DFT results

Crystal; Symmetry; Case; Method; Remark; Result
Ca3SeC3; Cmmm; +1% uniaxial strain along [010]; HSE06 hybrid DFT; -; "lattice parameter a 5.547 Å; unit cell dimension b 10.95 Å; cell parameter along the c axis 4.891 Å; calculated density 2.628 g/cm³; ⟨dNN⟩ 2.004 Å; shortest Se–neighbor distance in the first coordination shell 2.774 Å"
SrCu2Te2; P-3m1; -; DFT (PBEsol); doubtful; "mean electronic dielectric constant ε∞ 11.50; orientationally averaged refractive index in the long-wavelength limit 3.392"